crystal; functional; remark; BDE(0 K) [eV]
gas-phase dissociation B(allyl)Me2 → B(allyl)Me + CH3; CCSD(T)//ωB97X-D3(BJ); not checked against measurements; 3.71
WH3 → WH2 + H (gas phase); r2SCAN-D4//ωB97X-D3(BJ); not checked against measurements; 2.89
the gas-phase dissociation MoCl3I → MoCl2I + Cl; CCSD(T)//ωB97X-D3(BJ); "not checked against measurements; some of this molecule's thresholds have a large triples correction"; 3.40
bond scission in a free TiCl(OH) molecule to form TiCl and OH; ωB97M-V//ωB97X-D3(BJ); not checked against measurements; 5.23